Computed values

Formula & Symmetry & Case & Functional & Remark & Result & lab value \\
\hline
Ga1 N1 & - & Cd_Ga, total magnetic moment 1 μB for q = 0 and 0 μB for q = -1 & hybrid DFT (HSE06) & - & transition level ε(0/−) measured from the VBM 0.47 eV; transition level ε(0/−) measured down from the CBM 2.74 eV & Ga1 N1 (P63mc): defect level above the valence band 550 meV (for Cd, acceptor on Ga site, low concentration) \\
Heusler MgNi2In & - & at the r2SCAN equilibrium geometry & HSE06 + Boltzmann transport with a constant mean free path & the same calculation in r2SCAN missed its lab check; the mean Hall coefficient's sign depends on the scattering that is assumed & weak-field ordinary Hall coefficient at 295 K 0.078 ×10⁻¹⁰ m³/C & - \\
bare Au(111) & - & ordered monolayer of the alkyne C10H18 (R-C≡CH → RCC* + ½ H2, R = octyl), 3.92 molecules per nm², 2 per cell & BEEF-vdW on rev-vdW-DF2 geometries & not checked against measurements; without the herringbone reconstruction & reaction energy per molecule relative to the uncoated surface and gas-phase molecules (negative = favorable) 0.22 eV; work function of the unfunctionalized surface 5.39 eV & - \\
the gas-phase dissociation AlCl2(OSiH3)⁺ → AlCl2 + SiH3O⁺ (rearranged) & - & - & ωB97M-V//ωB97X-D3(BJ) & not checked against measurements & ΔE_diss(0 K) 1.14 eV & - \\
bare NiSi(010), in the setting Pnma, whose b is the shortest axis & - & C atom (bonded to H, O and 2 C) of intact adsorbed iPrOH, coverage 0.89 per nm² & r2SCAN on r2SCAN+rVV10 geometries & the thin slab distorts; the surface is metastable, as it has a lower form & ground-state Bader charge of C 0.33 e; final-state partial charge on C from Bader analysis, including the charge of the core hole -0.68 e; change in adsorbate Bader electron population from the ground state to the core-hole state (overestimates electron transfer) 0.46 & - \\
gas-phase reaction Sc(nPr)Cl2 → ScCl2 + nPr & - & - & a collision-limit estimate on ωB97M(2)//PBE0-D3(BJ) & not checked against measurements & upper limit of log10 k∞ (k∞ in s⁻¹) at 200 °C -12.1; upper limit of log10 k∞ (k∞ in s⁻¹) at 300 °C -6.5; upper limit of log10 k∞ (k∞ in s⁻¹) at 400 °C -2.7 & - \\
initially bare bixbyite Y2O3(111) surface at an adsorbed HCl coverage of 6.2 nm⁻² & - & 1.94 nm² slab cell & r2SCAN+rVV10 & a rebuilt layer, which a real surface needn't reach; from a provisional projection & mean ICOHP per H-O bond, added H with 1 O neighbors -9.13 eV; avg. H-O bond order from ICOBI, added H on 1 O 0.76 & - \\
Ru1 Si1 & Pm-3m, No. 221 & freestanding [110]-oriented nanowire, 0.48 nm in diameter,, 6-atom Ru3Si3 repeat unit & PBEsol on rescaled r2SCAN geometries & not checked against measurements & energy per atom relative to the bulk crystal at 0 K 1.770 eV per atom; excess energy normalized by the nominal surface area at 0 K 2.75 J m-2 & - \\
Si(001)-(2×1) slab with the remaining surface sites passivated by hydrogen & - & band of the symmetric stretch of H bonded to B and Si (mixed with the antisymmetric stretch of H bonded to B and Si; one mode per cell) at the reacting site after the step B2H6(g) → BH3* + BH3(g) (at the two atoms of one dimer (bare Si and bare Si)), 2.4 nm² per periodic cell & r2SCAN+rVV10 & not checked against measurements; this method's intensities are noisy on Si and Ge, and weak ones by twofold or more; the product may have lower forms & IR intensity per cell with the field normal to the surface 4.3 km/mol & - \\
a-GaZnO (Ga:Zn = 1:1) & - & O atom (neighbours Ga at 1.93 Å (which has 3 O), Zn at 1.96 Å (3 O), Zn at 2.01 Å (4 O), Zn at 2.18 Å (6 O); 2.59 Å from the defect) at an O vacancy holding one H (charge 0; as H on metal; the missing O was bonded to 2 Ga and 2 Zn; nearest metals Ga at 1.8 Å, Ga at 1.8 Å, Zn at 2.3 Å, Zn at 2.3 Å and Zn at 3.5 Å) & LAK on r2SCAN geometries & not checked against measurements; a learned potential made the glass; this form is never the stable one in HSE06 & contact hyperfine parameter for O-17 -73.3 MHz; principal ¹⁷O hyperfine coupling constant of smallest magnitude -61.5 MHz; principal value of A(¹⁷O) with the second-largest magnitude -62.0 MHz; ¹⁷O hyperfine coupling A_zz (largest-magnitude principal value) -96.5 MHz & - \\
*Al(CH3)F → *Al(CH3) + *F on the Al/Rh-terminated RhAl(110) facet & - & - & r2SCAN+rVV10//rev-vdW-DF2 & the same calculation in rev-vdW-DF2 missed its lab check & activation energy from the adsorbed reactant 0.88 eV & - \\
bond scission of adsorbed SiI3 that gives SiI2* and I* on copper (111) & - & - & RPBE//rev-vdW-DF2 & not checked against measurements & energy of reaction with all species adsorbed separately -0.50 eV & - \\
Cl on O's site in amorphous InGaZnO4 & - & at an O site originally bonded to Ga at 1.92 Å, Zn at 1.94 Å, Zn at 1.99 Å, Zn at 2.06 Å, Fermi level at the conduction band minimum, against ½Cl2 and ½O2 & DFT (r2SCAN) & a learned potential made the glass; not checked against measurements; one site in one model & E_f (q = +1) 1.41 eV & - \\
bare α-Al2O3(0001) & - & surface Al atom (bonded to 3 O, and to Cl of the adsorbate; 0.3 Å above the adsorbate-free surface's top heavy atom) beside intact adsorbed MoOCl4, coverage 0.73 per nm² & r2SCAN ΔSCF on r2SCAN+rVV10 geometries & its lab check passed, but had no case like this; partly dissociated, with a bond stretched by over 18%; a bond of the surface opens & binding energy offset of the aluminum 2p3/2 photoemission peak from the substrate's own peak 0.05 eV; initial-state component of the Al 2p3/2 binding energy shift with respect to the substrate line -0.11 eV; Al 2p3/2 final-state shift vs. the substrate line 0.16 eV & - \\
bond scission of adsorbed BH3 that gives BH2* and H* on ruthenium (0001) & - & - & harmonic transition-state theory on r2SCAN+rVV10//rev-vdW-DF2 & the same calculation in rev-vdW-DF2 missed its lab check on barriers & log10(k_f/s⁻¹) at 200 °C 11.2; log10(k_f/s⁻¹) at 300 °C 11.7; log10(k_f/s⁻¹) at 400 °C 12.0; log10 of the reverse reaction rate per site in s⁻¹ at unit coverages and 300 °C 11.4; log10 of the probability of reaction per surface impingement from the gas at 300 °C 0.0 & - \\
amorphous SiO2 with 4.1 OH per 100 Å² of surface & - & bis(ethylbenzene)molybdenum adsorbed on a full inhibitor layer of bis(dimethylamino)dimethylsilane (bound by SiMe2(NMe2)2 + H* → SiC4H12N* + C2H7N; 2.1 per nm²), less one molecule per cell,, in-plane cell area 1.45 nm² & optB88-vdW//r2SCAN+rVV10 & not checked against measurements; one patch of a glass that a learned potential made; the reference layer relaxed to a lower form; the slab has a lower form & adsorption energy for molecular (undissociated) adsorption, negative if favourable -1.27 eV & - \\
zincblende SiGe & - & O_i, ordered alloy, lowest-energy configuration for each charge state & DD-r2SCAN & not checked against measurements & lowest principal value of the force dipole tensor at defect charge q = 0 (positive when it dilates the crystal) 2.2 eV; middle principal value of the elastic dipole tensor P_ij at q = 0 (positive = expands the crystal) 2.6 eV; largest eigenvalue of the defect force-dipole tensor at charge 0 (positive when the defect expands the lattice) 16.1 eV & - \\
elementary step *BH → *B + *H on Mo(321) & - & - & rev-vdW-DF2 & not checked against measurements & energy of reaction with all species adsorbed separately -0.02 eV & - \\
amorphous In-Ga-Zn-O (In:Ga:Zn = 3:1:2) & - & O atom (bonded to 2 In and 1 Ga; to 1 In, 1 Ga and 1 Zn without the defect; 3.98 Å from the defect) at an O vacancy holding one H (charge -1; as H on metal; the missing O was bonded to 1 In, 1 Ga and 2 Zn; nearest metals Zn at 1.9 Å, Ga at 1.9 Å, Zn at 2.4 Å, In at 3.2 Å and Ga at 3.4 Å) & DFT (r2SCAN) & such values missed their lab check; a learned potential made the glass; it may ionize in a larger cell; metals trap two of the electrons, and in HSE06 such forms are almost never as stable as charge +1 & nuclear quadrupole coupling constant C_Q of ¹⁷O 4.93 MHz; EFG asymmetry parameter η 0.10 & - \\
the aqueous cleavage of the Si-O bond of Si(OH)3-OGe(OH)3 (a cluster model of SiGe's oxide) by HF & - & 3 further explicit waters, etchant at 1 mol/L, associative path & ωB97M-V/SMD//B3LYP-D4 & this method missed its lab check & G_rel of the reactant complex (RC) at 25 °C, with the infinitely separated reactants set to zero 14.2 kJ/mol; relative Gibbs energy of TS1 (Si-F bond forming and H transfer, 25 °C, separated reactants taken as zero) 47.8 kJ/mol; ΔG for forming the first intermediate, an adduct, from the separate reactants at 25 °C 29.1 kJ/mol; ΔG(separated reactants → TS2) at 25 °C (H transfer) 29.1 kJ/mol; ΔG of the second intermediate vs. separated reactants (adduct, 25 °C) 21.0 kJ/mol; ΔG(TS3, Si–O cleavage) vs. separated reactants at 25 °C 23.2 kJ/mol & - \\
Al1 Ru1 & Pm-3m, No. 221 & one F atom captured by the Al monovacancy, F coordination: 2 Al + 2 Ru, one Ru atom shifted from Ru site to Al site & DFT (r2SCAN) & rough, from a coarse k-mesh & defect relaxation volume 3.3 Å3 & - \\
antipolar orthorhombic Pbca Hf0.5Zr0.5O2 with a calcium cation fraction of 3.12% and a compensating oxygen-vacancy concentration of 1.56% of O sites & - & epitaxially strained to the (001) plane of the polar phase at -2% biaxial strain, in its own lowest-energy orientation, single Zr16Hf15CaO63 SQS & r2SCAN+rVV10 & not checked against measurements & energy relative to the polar o-phase (Pca2_1) film -46.3 meV per formula unit & - \\
Ni-terminated δ-Ni2Si(100) with Pt substituted for one Si atom 0.6 Å below the surface & - & indices refer to a cell with b < a < c & BEEF-vdW on rescaled rev-vdW-DF2 geometries & the same calculation in rev-vdW-DF2 missed its lab check on pure metals & energy of the impurity at this site relative to the same kind of site 3.5 Å deep (negative means more stable here) -0.24 eV & - \\
gaseous IrO2H2 & - & name: dihydridodioxoiridium & B2GP-PLYP-D3(BJ)//ωB97X-D3(BJ) & not checked against measurements; a ground state's spin is unsure; spin-contaminated & vertical detachment energy of the anion 3.07 eV & - \\